Simulation summary

Crystal  Symmetry  Method  Nearest neighbours (P–O) [Å]  Nearest neighbours (P–F) [Å]  Nearest neighbours (Ti–O) [Å]
trigonal TiP2O6F2  P-3m1  r2SCAN+rVV10  1.51  1.55  1.93